We ran LDA on r2SCAN geometries on the hexagonal stacking band of 4 layers on (111) in cubic carborundum [F-43m] (two-interface total) (remark: not checked against measurements) and found that its fault energy per unit area is 22.8 mJ/m².